Simulation summary

In₂SiBr₆ in Fm3̄m, cubic | optB86b-vdW | density: 4.78 g/cm³ | energy above competing phases: 70 meV/atom